Calculated properties

- CsKCa2P2 [P4mm, no. 99]: DFT (PBEsol) calculated smallest direct gap 1.613 eV
- Y4C2SSe [P-6m2, no. 187]: PET-OMAD-S (machine-learned potential) (remark: without LO-TO splitting) top optical phonon 511 cm-1
- K2NaInF6 [Fm-3m]: GW (G0W0 from r²SCAN) calculated band gap 9.61 eV
- kotulskite (PdTe) [P63/mmc]: TPSS density of states within about 0.2 eV of the Fermi level 0.519 states/eV per atom, mean Fermi velocity 5.791 10⁵ m/s
- HfCo2Si2 [I4/mmm]: SevenNet-0 (machine-learned potential) volume 13.4 Å³/atom
- Cs2NaInH6 [Fm-3m, no. 225]: DFT (PBEsol) lowest optical phonon at the zone centre (negative if imaginary) 74.60 cm⁻¹, mean electronic relative permittivity 4.148, long-wavelength refractive index (mean over directions) 2.037, birefringence (extraordinary less ordinary index) 0.000
- Ba2SiS4 [P21/m, no. 11]: DFT (PBEsol) mean electronic relative permittivity 5.080, long-wavelength refractive index (mean over directions) 2.254
- PbCd5Se6 [R3, no. 146]: AM05 calculated band gap 0.54 eV